Calculated properties

1. rutile GeO2 (P42/mnm) with Nb at 6.25% of the Ge positions and a dopant density of 2.2 × 10²¹ /cm³, periodic array of neutral dopants, at the undoped r2SCAN lattice, no spin-orbit coupling: HSE06 on r2SCAN geometries (remark: not checked against measurements) niobium character of the conduction band edge 0.5 %, minority-minus-majority spin splitting of the conduction band minimum (CBM) 0.013 eV